* tetragonal LaYScAlO6 (I-4): MACE-MPA-0+D3(BJ) (machine-learned potential) ΔE_mix vs. I-42m LaYAl2O6 and I-42m LaYSc2O6 -0.571 meV/atom